- OsAl intermetallic in Pm-3m, No. 221, interstitial phosphorus, most favorable position, P surrounded by 2 Al and 4 Os atoms: r2SCAN meta-GGA shortest P-Al distance 2.14 Å, shortest P-Os distance 2.20 Å, distance of P from the nearest ideal Al site 1.50 Å
- RhAl in Pm-3m, interstitial P, most stable site, P next to 2 Al and 4 Rh: r2SCAN meta-GGA shortest P-Al distance 2.12 Å, shortest P-Rh distance 2.17 Å, distance of P from the nearest ideal Al site 1.58 Å